At the r²SCAN level, the (100) surface plane of VNi₅ (Cmmm) (7.0 Å thick) shows a WF of 4.81 eV.